Simulation summary

Formula	Space group	System	Functional	Remark	Total spin moment m$_s$ of the cell [μ_B]	Maximum local spin moment [μ_B]
BaZnOS	P3m1	O-site N, 1 out of 9	HSE03	-	1	0.562
half-Heusler NbIrGe	F-43m	neutral Li interstitial, 24-atom cell	OFR2	doubtful	0.099	0.013
BaPdS$_2$	Cmcm	S-site Sb, 1 out of 16	B3PW91	-	1	0.474
K$_2$MgCl$_2$I$_2$	I4/mmm	neutral vacant K site, supercell size: 35 atoms	r2SCAN	-	0.995	0.115
Sr$_2$AlNbO$_6$	Fm-3m	Nb-site Se, 1 out of 4	PBEsol	-	1	0.176
LiNbO2	P63/mmc	Na substituting for Nb, 1 in 8	SCAN+rVV10	doubtful: the moment doesn't fit the electron count, so bands are partly filled on this k-mesh	2.125	0.454
BaNiSe$_2$O$_8$	R-3	neutral vacant O site (3-fold site), supercell size: 36 atoms	r2SCAN	-	6	1.704
Zn$_3$GaAlN$_4$	Cc	neutral vacant Ga site, supercell size: 36 atoms	Hartree-Fock	-	3	0.766